Task: estimate the DFT-r2SCAN result for FePd6Au (113) in P4/mmm.
Answer: workfunction 4.96 eV

Q: What does DFT-HSE06 give for Ca3PBr3 in Pm-3m?
A: The theoretical smallest direct band-gap energy E_g,dir is 2.53 eV.

Task: estimate the DFT-r2SCAN result for YTaGe in P4/nmm.
Answer: shear modulus 62 GPa and E-modulus 158 GPa

Q: What does DFT-r2SCAN give for the (114) surface of CoPd7 in I4/mmm?
A: The workfunction is 5.06 eV.

Q: What does DFT-r2SCAN give for NiTi2O5 in Cmcm?
A: The theoretical smallest direct band-gap energy E_g,dir is 1.56 eV.

Q: What does DFT-r2SCAN give for YMnB4 in Pbam?
A: The D_calc is 5.33 g/cm^3, the E_hull (compound itself excluded from the hull) is -57 meV/atom, the cohesive energy is 6.01 eV/atom and the DOS(E_F) is 0.26 per eV per atom.

Q: What does DFT-r2SCAN give for FeGe3 in Cmce?
A: The bulk modulus is 78 GPa.

Task: estimate the DFT-r2SCAN result for CuGaGeS4 (110) in I-4 (remark: may be polar).
Answer: specific surface energy 0.70 J/m^2